{"formula": "gaseous YH(vinyl)2", "case": "name: hydridodivinylyttrium", "xc": "ωB97X-D3(BJ)", "center-to-ligand Y-H separation [Å]": 2.007, "center-to-ligand Y-C separation [Å]": 2.298, "θ(C–Y–C) [deg]": 123, "C–Y–H valence angle [deg]": 117}